Calculated properties

formula & symmetry & method & energy of mixing from Ta2Se8ICl and Nb2Se8ICl in the P1 structure [meV/atom] \\
\hline
triclinic TaNbSe8ICl & #1 & r2SCAN+D3(BJ) & -0.295 \\